Computed values

A sheet of ZrSnS2Se2 in C2/m (1-layer) was studied in r2SCAN+rVV10, where its CBM depth below vacuum equals 6.19 eV.
The (010) surface of Ge6TeSe5 in Cm (11.9 Å film) was studied in LAK, where its CBM depth below vacuum equals 4.03 eV.
The (001) surface of YCuS2 in P212121 (12.4 Å film) was studied in DFT-HSE06, where its CBM depth below vacuum equals 4.06 eV.
A (010) slab of LaCu2F6 in C2/m (4.1 Å thick film) was studied in DFT-HSE06 (remark: doubtful), where its CBM depth below vacuum equals 4.52 eV.